Calculated properties

Crystal, Case, Theory, Remark, "Core-level Cd 3d5/2 binding-energy shift (relative to Cd bonded to 2 C in gaseous CdMe2, after adding the adsorbate-free surface's work function) [eV]"
clean Cu(111), "Cd atom (in CH3Cd; bonded to C, and to 3 Cu of the surface) of reacted CdMe2 (split into CH3Cd (on Cu) and CH3 (on Cu)), coverage 1.14 per nm²", PBEsol ΔSCF on r²SCAN+rVV10 geometries, not checked against measurements; other products may be lower, -2.18